crystal	functional	remark	rate constant k(25 °C) per path for descent of the step by hopping [s⁻¹]	rate constant k(100 °C) per path for descent of the step by hopping [s⁻¹]	rate constant k(250 °C) per path for descent of the step by hopping [s⁻¹]	rate constant k(400 °C) per path for descent of the step by hopping [s⁻¹]
single Bi atom adsorbed at a close-packed step of Au(100)	transition-state theory on PBEsol with r2SCAN+rVV10's prefactor	the same calculation in r2SCAN+rVV10 missed its lab check on barriers	6.8e-08	0.00054	15	4400